Computed values

mBEEF run on Cu2In3GaTe8 (F222, No. 22) (remark: doubtful: it includes the strain energy of another functional's geometry) finished: mixing energy relative to CuGa2Te4 and CuIn2Te4 in the P-42m structure = 4.642 meV per atom
hybrid DFT (HSE06) run on CuInGaTe4 (P222, No. 16) (remark: doubtful: it includes the strain energy of another functional's geometry) finished: mixing energy relative to CuGa2Te4 and CuIn2Te4 in the P-42m structure = 4.467 meV per atom